## a free-standing (111) film of 8 cation layers cut from cubic P-43m HfO2, bare, held to its symmetry
PBEsol on r²SCAN+rVV10 geometries results
remark: not checked against measurements; keeps its phase only while its symmetry is held
γ_surf (mean of both faces): 1.17 J m-2
energy with respect to the bulk monoclinic (P21/c) phase: 359.2 meV per cation
unsigned vacuum potential jump ΔV_vac between opposite faces: 0.04 eV